Calculated properties

With r2SCAN meta-GGA, we obtain for the (110) surface of RuPd5GeSi2 (space group Amm2) (6.9 Å film) a density of states within about 0.2 eV of the Fermi energy of 0.461 states/eV per atom.
Calculations on PtIn2 (space group Fm-3m) with DFT (PBEsol) yield a density of states within about 0.2 eV of the Fermi energy of 0.377 states/eV per atom and an average band velocity magnitude at EF of 11.43 10⁵ m/s.
Calculations on the (101) surface of Cr5Al (space group P4/mmm) (8.2 Å film) with DFT (PBEsol) (remark: doubtful) yield a density of states within about 0.2 eV of the Fermi energy of 0.885 states/eV per atom, a spin polarization P close to the Fermi level of 9.78 % and a largest atomic spin magnetic moment of 2.301 μB.
Calculations on the (11-20) surface of TiTa2Ru4Al (space group R-3m) (8.7 Å film) with WC yield a density of states within about 0.2 eV of the Fermi energy of 0.588 states/eV per atom.
With HSE06 hybrid DFT, we obtain for the (11-20) surface of Ba2PtPdGa6 (space group R-3m) (13.1 Å film) (remark: doubtful: the cells may differ in a second way, such as a distortion that only some of them made, so their differences needn't come from the stated change) a density of states within about 0.2 eV of the Fermi energy of 0.238 states/eV per atom.
Calculations on the (11-20) surface of Sc4InSnC2 (space group P-6m2) (8.3 Å film) with r2SCAN meta-GGA yield a density of states within about 0.2 eV of the Fermi energy of 0.426 states/eV per atom.
Calculations on the (010) surface of NiAgIn2 (space group Imm2) (4.3 Å film) with HSE06 hybrid DFT (remark: doubtful: the cells may differ in a second way, such as a distortion that only some of them made, so their differences needn't come from the stated change) yield a density of states within about 0.2 eV of the Fermi energy of 0.527 states/eV per atom.
Calculations on the (11-20) surface of Nb3PdS6 (space group R-3) (5.8 Å film) with r2SCAN+D3(BJ) yield a density of states within about 0.2 eV of the Fermi energy of 0.340 states/eV per atom.
Calculations on the (010) surface of PdAgS4 (space group P2/c) (3.9 Å film) with N12 yield a density of states within about 0.2 eV of the Fermi energy of 0.423 states/eV per atom.
With r2SCAN meta-GGA, we obtain for NiAs-type NbS a density of states within about 0.2 eV of the Fermi energy of 0.651 states/eV per atom and an average band velocity magnitude at EF of 5.575 10⁵ m/s.
Calculations on the (100) surface of YPd2Au8 (space group C2/m) (21.6 Å film) with r2SCAN meta-GGA yield a density of states within about 0.2 eV of the Fermi energy of 0.361 states/eV per atom.
With r2SCAN meta-GGA, we obtain for the (100) surface of Mn3Co4Ga (space group I4/mmm) (4.0 Å film) a density of states within about 0.2 eV of the Fermi energy of 0.732 states/eV per atom, a spin polarization P close to the Fermi level of -43.81 % and a largest atomic spin magnetic moment of 4.121 μB.
Calculations on the (001) surface of FeCo4Ni7 (space group P-1) (18.0 Å film) with HSE03 yield a density of states within about 0.2 eV of the Fermi energy of 0.246 states/eV per atom, a spin polarization P close to the Fermi level of -0.44 % and a largest atomic spin magnetic moment of 3.378 μB.
With HSE03, we obtain for the (100) surface of FeRh2Sn (space group I4/mmm) (6.1 Å film) a density of states within about 0.2 eV of the Fermi energy of 0.419 states/eV per atom, a spin polarization P close to the Fermi level of -10.72 % and a largest atomic spin magnetic moment of 3.660 μB.
Calculations on MgZrCo (space group Cmcm) with HSE06 hybrid DFT yield a density of states within about 0.2 eV of the Fermi energy of 0.452 states/eV per atom.
With r2SCAN+rVV10, we obtain for the (11-20) surface of Hf2PdNi3Al2 (space group P3m1) (8.2 Å film) a density of states within about 0.2 eV of the Fermi energy of 0.601 states/eV per atom.